First-principles data

formula, symmetry, system, theory, ¹⁴N isotropic hyperfine coupling constant [MHz], dipolar hyperfine coupling T of ¹⁴N (A∥ = A_iso + 2T) [MHz], e²Qq/h (¹⁴N) [MHz], N↑ − N↓ in the atom's Voronoi cell [electrons]
beta-Si3N4, P63/m, "Cr on Si's site, charge 0, spin 1, about Cs symmetry, nucleus: N with 2 Si at 1.73 Å and 1 Cr at 1.79 Å, 1.79 Å from the atom with the most spin", PBEsol on HSE06 geometries, -4.22, 0.53, -0.85, -0.014